O_i in amorphous InGaZnO4 with a low mass density of 4.75 g/cm³, Fermi energy at EC, chemical potential set by ½O2; DD-PBE0 (remark: a learned potential made the glass; not checked against measurements, and a related check on crystals missed); standard deviation over sites of the formation energy (charge 0) 0.21 eV; standard deviation over sites of the formation energy (charge -2) 0.34 eV